Q: What does B3LYP-D4/C-PCM give for the second transition state in the aqueous cleavage of the Si-O bond of Si(OSiH3)2(OH)-OSiH3 (a cluster model of SiO2) by two HF (3 further explicit waters, etchant at 1 mol/L, its parts already together, associative path; at this point: H transfer)?
A: The Si-O bond distance (bond to the leaving group) is 1.854 Å and the imaginary frequency (absolute value) is 515 cm⁻¹.

Task: estimate the RPBE//r2SCAN+rVV10 result for the reaction Hf(Me2amd)2* + 2 Cl* → Hf vacancy + HfCl2(Me2amd)2(g) (Me2amd = N,N'-dimethylacetamidinate) at a top Hf atom (originally bonded to 4 O and 3 Cl) on chlorinated monoclinic HfO2(-111), with 9.2 Cl per nm² (1.31 nm² cell) (remark: not checked against measurements; includes the strain of a crowded layer; may include a rearrangement of the surface).
Answer: etch product desorption energy -1.14 eV

Task: estimate the HSE06 on r2SCAN geometries result for an In atom (bonded to 6 O; 3.86 Å from the defect) at an O vacancy (charge +2; the missing O was bonded to 1 In and 2 Ga; nearest metals Ga at 2.1 Å, In at 2.1 Å, Ga at 2.2 Å, Ga at 2.6 Å and Ga at 3.4 Å) in amorphous In-Ga-O with In:Ga = 1:2 (remark: such values missed their lab check, which had only other elements; a learned potential made the glass; includes a lasting rearrangement of the glass).
Answer: nuclear quadrupole interaction constant C_Q(¹¹⁵In) 112 MHz

Q: What does DFT (r2SCAN) give for a Zn atom (bonded to 4 O; 3.79 Å from the defect) at an O vacancy (charge 0; the missing O was bonded to 2 In and 1 Ga; nearest metals In at 1.7 Å, In at 1.8 Å, Ga at 2.4 Å, Ga at 3.5 Å and In at 3.7 Å) in amorphous InGaZnO4 (cooled at 270 K/ps) (remark: such values missed their lab check; a learned potential made the glass; includes a lasting rearrangement of the glass)?
A: The C_Q(⁶⁷Zn) is 20.7 MHz and the η$_Q$ is 0.39.

Task: estimate the PBE0-D3(BJ)//ωB97X-D3(BJ) result for gaseous VOF (name: fluorooxovanadium) (remark: the singlet is spin-contaminated, so the true gap is probably about twice this).
Answer: triplet-to-singlet electronic energy change 0.33 eV

Q: What does RPBE-D3//r2SCAN+rVV10 give for AlMe3 adsorbed on α-quartz SiO2(0001) with 9.7 F per nm² (coverage 0.70 per nm², intact) (remark: not checked against measurements; at best metastable, as a reacted form is lower in r2SCAN+rVV10)?
A: The adsorption energy relative to half a TMA dimer in the gas phase is 0.08 eV.

Task: estimate the transition-state theory on optB88-vdW//r2SCAN+rVV10 result for HfCl4 adsorbed on bare NiSi(010), in the setting Pnma, whose b is the shortest axis (1.13 nm² cell, gas at 10 Pa) (remark: not checked against measurements; includes a rearrangement of the surface; the slab has a lower form).
Answer: log10(θ) at adsorption-desorption equilibrium for the intact molecule, 250 °C, reactions ignored -0.1

Q: What does rev-vdW-DF2 give for solid Cd(C8H20N2)(hfac)2 (C8H20N2 has SMILES CCN(C)CCN(C)CC) (molecular crystal, space group P21/c, 4 formula units per primitive cell, an ordered model of a disordered crystal)?
A: The density is 1.788 g/cm3 and the unique-axis lattice constant is 17.100 Å.

Task: estimate the ωB97M-V/SMD//B3LYP-D4 result for the third intermediate in the aqueous cleavage of the Si-N bond of Si(NH2)3-NHSi(OH)3 (a cluster model of silicon nitride) by water (helped by H3PO4) (3 further explicit waters, etchant at 1 mol/L, associative path; at this point: adduct).
Answer: Si(central)–N(leaving) Wiberg index 0.83, IAO partial charge of the central Si 1.78 e, IAO charge q(N) of the leaving atom -1.20 e and Wiberg bond index of the newly formed Si–O bond 0.72

Q: What does rev-vdW-DF2 give for one Cu-for-Si substitution 5.3 Å deep in ZrSi$_2$(021) with Si termination (axes c < a < b) (remark: this method missed its lab check on pure metals)?
A: The E$_{sub}$ (Cu replacing Si, solid Cu and Si as references) is 1.01 eV.

Task: estimate the ωB97M-V//ωB97X-D3(BJ) result for the gas-phase dissociation AlH2(NMe2)⁺ → AlH(NMe2) + H⁺ (remark: not checked against measurements).
Answer: dissociation energy at 0 K 9.08 eV

Task: estimate the rev-vdW-DF2 result for Cu in place of one Mo atom 2.3 Å below the Mo/Si-terminated tetragonal MoSi2(110) surface.
Answer: Cu height above the topmost atoms of the clean surface -2.22 Å, off-center displacement of Cu 0.09 Å, distance from the copper atom to its nearest silicon neighbor 2.63 Å, distance from the copper atom to its nearest molybdenum neighbor 3.05 Å, q$_{Bader}$(Cu) -0.01 e and Δr$_{max}$ (host atoms) 0.15 Å